Calculated properties

Q: What does HSE06 give for RbIrAsO6 (P312)?
A: The magnetic moment is 0.33 Bohr magnetons per atom.

Q: What does HSE06 give for beta-NiC2O4?
A: The calculated lowest direct band-gap energy E_dir is 4.598 eV and the largest local spin magnetic moment μ_spin is 1.745 Bohr magnetons.

Task: estimate the optB88-vdW result for orthorhombic CdP2 (+2% equibiaxial strain in (100), other strain components zero).
Answer: directional harmonic mean hole mass ⟨1/m_h*⟩⁻¹ 0.600 m_0

Q: What does PBEsol give for LiCuS (Cmcm)?
A: The electron effective mass is 0.18 m_0.